{"compound": "Hg2NiWO6", "space_group": "R3", "method": "r2SCAN+U", "volume [Å³ per atom]": 14}
{"compound": "NaBaSb (sodium barium antimonide)", "space_group": "P-62m, #189", "method": "vdW-DF3-opt2", "volumetric mass density [g cm⁻³]": 4.52, "formation energy with respect to competing phases [meV/atom]": -86}